According to r2SCAN molecular dynamics, the recoil ejection of OH from the surface of chlorinated α-Al2O3(0001), with 5.1 terminal Cl and 5.1 bridging OH per nm² (recoil: 10.66 eV to whole OH, direction: outward normal, O-Al bonds to surface: 3, depth of group's O below highest atom: 2.63 Å, cell: 1.37 nm², temperature: 0 K, one trajectory) has a kinetic energy of the OH centre-of-mass motion normal to the surface after 63.67 fs of 1.01 eV, a kinetic energy of the OH centre-of-mass motion normal to the surface after 78.91 fs of 0.91 eV and a kinetic energy of the OH centre-of-mass motion normal to the surface after 94.5 fs of 0.88 eV.